ordered Hf0.8Ti0.2S1.2Se0.8 [P3m1, #156] was studied in rVV10, where its formation enthalpy equals -1.5 eV atom⁻¹.
NaInSe2 [R3m] was studied in PBEsol, where its formation enthalpy equals -0.8 eV atom⁻¹.